non-crystalline SiOCN with 11 atom % H (represented by Si₄₀O₄₀N₁₈C₁₀H₁₄), reaction Si-N + H2S → Si-SH + H-N of one molecule with one Si-N bond, at one 1.81 Å bond picked as typical, with the attacked Si bonded to 2 O and 2 N, and the leaving N to 3 Si at angles of 106° and 127° to the bond
functional: rev-vdW-DF2 on r²SCAN+rVV10 geometries
remark: not checked against measurements; the glass is a bond-switching model
energy of the molecule beside the bond before it reacts (relative to the free gas and the empty glass): -0.35 eV

hydrogenated amorphous carbon (a-C:H) with 36% H (modelled as C96H54), reaction C=C + NH3 → C(NH2)-CH of one molecule with one C=C bond, at one 1.34 Å bond picked as typical, with the attacked C bonded to 1 H and 2 C, and the double bond's other C to 3 C at angles of 117° and 126° to the bond
functional: PBE0-D3(BJ) on r²SCAN+rVV10 geometries
remark: not checked against measurements; the glass is a bond-switching model
energy of the molecule beside the bond before it reacts (relative to the free gas and the empty glass): 0.60 eV